Q: What does r2SCAN with HSE06 band edges give for a substitutional arsenic impurity at the zirconium site (As_Zr) in ordered Hf0.5Zr0.5O2 (P-1) (ordered alloy) (remark: this method missed its lab check)?
A: The most positive thermodynamically stable charge state is 1 e and the lowest stable charge state q is -1 e.

Task: estimate the DD-RSH-CAM result for a substitutional fluorine impurity at the selenium site (F_Se) in wurtzite cadmium(II) selenide (remark: this method missed its lab check).
Answer: most positive thermodynamically stable charge state 1 e and lowest stable charge state q 0.00 e

Q: What does hybrid DFT (HSE06) give for a substitutional barium impurity at the carbon site (Ba_C) in 3C-carborundum (remark: a further charge may be stable)?
A: The most positive thermodynamically stable charge state is 4 e and the lowest stable charge state q is 0.00 e.

Q: What does hybrid DFT (HSE06) give for a substitutional rhodium impurity at the gallium site (Rh_Ga) in CuAu-I Ga0.5Al0.5As (ordered alloy) (remark: a charge may not be stable)?
A: The most positive thermodynamically stable charge state is 2 e and the lowest stable charge state q is -2 e.

Q: What does DD-RSH-CAM give for a substitutional sodium impurity at the magnesium site (Na_Mg) in B1 magnesia (remark: a lower state may be missing; the carriers may be the host's own; a charge may not be stable; a further charge may be stable; this method missed its lab check)?
A: The most positive thermodynamically stable charge state is 1 e.

Q: What does hybrid DFT (HSE06) give for an interstitial tantalum atom (Ta_i) in diamond-cubic germanium (Fd-3m) (remark: a lower state may be missing; a charge may not be stable; this method missed its lab check)?
A: The most positive thermodynamically stable charge state is 2 e.

Task: estimate the r2SCAN with HSE06 band edges result for C on Al's site in YAG (Y3Al5O12) (Ia-3d) (on the 24d site with 4 O neighbours at a mean 1.77 Å) (remark: a further charge may be stable; this method missed its lab check).
Answer: most positive thermodynamically stable charge state 1 e and lowest stable charge state q -1 e

Task: estimate the hybrid DFT (HSE06) result for a substitutional silicon impurity at the scandium site (Si_Sc) in ordered Sc0.125Al0.875N (Cm) (ordered alloy) (remark: a lower state may be missing; a further charge may be stable; this method missed its lab check).
Answer: most positive thermodynamically stable charge state 1 e and lowest stable charge state q 0.00 e

Task: estimate the DD-RSH-CAM result for a substitutional arsenic impurity at the selenium site (As_Se) in α-germanium monoselenide (remark: this method missed its lab check).
Answer: most positive thermodynamically stable charge state 0.00 e and lowest stable charge state q -1 e

Task: estimate the hybrid DFT (HSE06) result for a substitutional phosphorus impurity at the tellurium site (P_Te) in 2H-molybdenum(IV) telluride (P63/mmc) (remark: a further charge may be stable; not checked against measurements).
Answer: most positive thermodynamically stable charge state 0.00 e and lowest stable charge state q -1 e

Q: What does DD-RSH-CAM give for an interstitial sodium atom (Na_i) in t-zirconium oxide (remark: a lower state may be missing; a further charge may be stable; this method missed its lab check)?
A: The most positive thermodynamically stable charge state is 1 e and the lowest stable charge state q is 0.00 e.

Q: What does r2SCAN+rVV10 with HSE06 band edges give for a substitutional silicon impurity at the selenium site (Si_Se) in 2H-molybdenum(IV) selenide (remark: a further charge may be stable)?
A: The most positive thermodynamically stable charge state is 0.00 e and the lowest stable charge state q is -1 e.

Task: estimate the hybrid DFT (HSE06) result for a substitutional carbon impurity at the selenium site (C_Se) in cubic zinc(II) selenide (remark: a further charge may be stable).
Answer: most positive thermodynamically stable charge state 0.00 e and lowest stable charge state q -2 e

Task: estimate the hybrid DFT (HSE06) result for an interstitial gold atom (Au_i) in hafnium dioxide (HfO2) (Pca21) (remark: a lower state may be missing; the carriers may be the host's own; a charge may not be stable; a further charge may be stable; this method missed its lab check).
Answer: most positive thermodynamically stable charge state 4 e

Task: estimate the hybrid DFT (HSE06) result for a substitutional antimony impurity at the gallium site (Sb_Ga) in monoclinic gallia (4i Wyckoff site, 6 O neighbours, mean distance 2.00 Å) (remark: a further charge may be stable).
Answer: most positive thermodynamically stable charge state 2 e and lowest stable charge state q 0.00 e

Task: estimate the r2SCAN+rVV10 with HSE06 band edges result for a substitutional tin impurity at the indium site (Sn_In) in zinc blende indium(III) antimonide (F-43m) (remark: this method missed its lab check).
Answer: most positive thermodynamically stable charge state 1 e and lowest stable charge state q 0.00 e

Q: What does r2SCAN with HSE06 band edges give for a substitutional tantalum impurity at the indium site (Ta_In) in IGZO (ZnInGaO4) (R3m) (remark: a further charge may be stable)?
A: The most positive thermodynamically stable charge state is 2 e and the lowest stable charge state q is 0.00 e.

Q: What does DD-RSH-CAM give for a substitutional tantalum impurity at the titanium site (Ta_Ti) in tausonite (strontium titanium oxide) (remark: a further charge may be stable; this method missed its lab check)?
A: The most positive thermodynamically stable charge state is 1 e and the lowest stable charge state q is 0.00 e.

Task: estimate the r2SCAN with HSE06 band edges result for a substitutional bismuth impurity at the indium site (Bi_In) in c-indium sesquioxide (Wyckoff position 24d, coordinated by 6 O at an average distance of 2.19 Å) (remark: a further charge may be stable).
Answer: most positive thermodynamically stable charge state 2 e and lowest stable charge state q 0.00 e

Task: estimate the hybrid DFT (HSE06) result for an interstitial nitrogen atom (N_i) in normal spinel magnesium aluminum oxide (remark: a lower state may be missing; a further charge may be stable; this method missed its lab check).
Answer: most positive thermodynamically stable charge state 3 e and lowest stable charge state q -3 e

Q: What does r2SCAN with HSE06 band edges give for a substitutional lead impurity at the titanium site (Pb_Ti) in rutile titania (remark: a further charge may be stable)?
A: The most positive thermodynamically stable charge state is 0.00 e and the lowest stable charge state q is -2 e.

Q: What does hybrid DFT (HSE06) give for interstitial Cr in rhombohedral Bi2Te3 (R-3m) (remark: a lower state may be missing; a further charge may be stable; this method missed its lab check)?
A: The most positive thermodynamically stable charge state is 2 e and the lowest stable charge state q is 0.00 e.

Task: estimate the r2SCAN+rVV10 with HSE06 band edges result for a substitutional hafnium impurity at the zinc site (Hf_Zn) in zinc telluride (ZnTe) (F-43m).
Answer: most positive thermodynamically stable charge state 2 e